Computed values

* ordered InSBr0.5I0.5 (Cm): RS-DDH calculated VBM–CBM gap 3.19 eV
* NaHfS2 (R-3m): hybrid DFT (HSE06) calculated VBM–CBM gap 0.00 eV
* burnt lime (P63/mmc): GLLB-SC calculated VBM–CBM gap 6.69 eV; vs experiment: CaO (NaCl type, Fm-3m): band gap 7.0 eV (approximate value)
* Ti3ZnB4 (Pmmm): hybrid DFT (HSE06) calculated VBM–CBM gap 0.00 eV